Simulation summary

[HISS] oxygen vacancy near the a-Al2O3/a-InGaZn4O7 interface, a-Al2O3 side, 5.1 Å from interface 2, site with 3 Al nearest neighbors (remark: one site in one model; one charge is only metastable; the same calculation in HSE06 missed its lab check): thermodynamic charge-state transition energy (+1/0) measured from the valence band top of amorphous InGaZn4O7 = 4.13 eV
[TASK] In on Hf's site near the interface of amorphous HfO2 on amorphous InGaZn4O7, 0.7 Å into the amorphous HfO2 from interface 1, at a site bonded to 5 O (remark: one site in one model; a metastable level in HSE06; the same calculation in HSE06 missed its lab check): thermodynamic charge-state transition energy (+1/0) measured from the valence band top of amorphous InGaZn4O7 = 0.49 eV, thermodynamic charge-state transition energy (0/-1) measured from the valence band top of amorphous InGaZn4O7 = 0.51 eV